r2SCAN predicts that AlCo4Fe [P3m1] has a volume of 11.3 Å³/atom.
r2SCAN gives Al8Mn4La [I4/mmm] a largest atomic moment of 2.96 μB, a magnetisation of 0.00 T, a size of the spin polarisation at Fermi level of 0.00 % and a lead of parallel spins over the best other order of -9 meV per magnetic atom.
Boltzmann equation in r2SCAN predicts that ZnPrSbO [P4/nmm] has a share of the lattice thermal conductivity that is tunnelling between modes at 300 K by the Boltzmann equation in r2SCAN of 3.00 %, a ratio of the best direction's lattice thermal conductivity to the worst's at 300 K by the Boltzmann equation in r2SCAN of 2.36, a lattice thermal conductivity in its worst direction at 300 K by the Boltzmann equation in r2SCAN of 1.88 W/(m K), a mean width of the phonons, as a share of their frequency, at 300 K by the Boltzmann equation in r2SCAN of 2.40 % and a mean lattice thermal conductivity in r2SCAN at 300 K of 3.58 W/(m K).
r2SCAN predicts that In2Co2Mn [Immm] has a volume of 15.9 Å³/atom.